r²SCAN predicts that the (10-10) facet of CoPd3Ge2 (space group P-62m) has a surface energy of 1.4 J/m².
r²SCAN gives the (10-11) facet of AgGaAl2 (space group R-3m) a surface energy of 0.7 J/m².